Simulation summary

According to RPBE, diffusion of the interstitial C along the coincidence interface of Si-terminated CoSi2(111) with bcc Ta(110) (CSL-type match of 5:8 surface cells, in-plane rotation 24.7°, Ta strain 0.5% and -1.5%) (remark: the same calculation in r2SCAN missed its lab check; an idealized interface; the defect probably lies lower away from the interface; the defect's lowest form includes an antisite, and might come apart; some host atoms leave their sites in the lowest form) has a point-defect segregation energy from bulk CoSi2 (negative if exothermic) of -2.95 eV.